First-principles data

- rocksalt TiN, +1.5% [111] uniaxial strain: GFN1-xTB (tight binding) (remark: without LO-TO splitting) highest zone-center phonon frequency 278 cm-1
- Zn2MgS2Se (Imm2): PET-MAD-S 1.6 (machine-learned potential) lowest optical phonon at the zone centre (negative if imaginary) 80.95 cm⁻¹
- Mo2CrLiO8 (P-1): PBE+U net magnetic moment 0.25 μB/atom
- ordered SnS0.5Se0.5 (P4/mmm): PET-OMat-S (machine-learned potential) (remark: without LO-TO splitting) highest zone-center phonon frequency 98 cm-1
- MgCaNH (I4_1md): PET-OMat-S (machine-learned potential) energy relative to the I-4m2 order -21.18 meV/atom
- HfRhGe (P-62m), +3% biaxial strain in the (10-10) plane, other dimensions held: PET-OMat-S (machine-learned potential) energy relative to the unstrained cell 32.52 meV/atom, mean in-plane stress, positive in tension 9.694 GPa
- Ge2SiN4 (Pm), -2% uniaxial strain along [010]: PBE calculated smallest direct gap 3.236 eV
- HfWNb2O8 (C2/m): PET-OMat-S (machine-learned potential) shear modulus (Hill average) 75.48 GPa, Young's modulus (Hill average) 202.2 GPa, Poisson's ratio (Hill average) 0.340, longitudinal speed of sound in a polycrystal 6.462 km/s, transverse speed of sound in a polycrystal 3.185 km/s, elastic Debye temperature 457.8 K